HSE06 gives an interstitial tungsten atom in ordered Ga0.75Al0.25P (P-43m) (alloy with an ordered atomic arrangement) a shortest W–Ga separation, defect charge +3 of 2.63 Å, a shortest W–Ga separation, defect charge +2 of 2.56 Å, a shortest W–Ga separation, defect charge +1 of 2.56 Å and a shortest W–Ga separation, defect charge 0 of 2.53 Å.